DFT results

O vacancy in the vicinity of the a-InGaZn<sub>4</sub>O<sub>7</sub>/a-Al<sub>2</sub>O<sub>3</sub> interface, 0.2 Å from interface 1 in a-Al<sub>2</sub>O<sub>3</sub>, coordinated by 1 Al, 1 Ga and 2 Zn / HSE (remark: one site in one model; shallow levels aren't counted; a nearby site is lower; a lower state of another sort isn't counted; a lower structure may be missing) / lowest-formation-energy charge state across the whole amorphous InGaZn<sub>4</sub>O<sub>7</sub> band gap: 2 e
an O vacancy with added F near the interface of amorphous HfO2 on amorphous InGaZn4O7, 0.2 Å into the amorphous HfO2 from interface 1 / HSE (remark: one site in one model; shallow levels aren't counted) / lowest-formation-energy charge state across the whole amorphous InGaZn<sub>4</sub>O<sub>7</sub> band gap: 1 e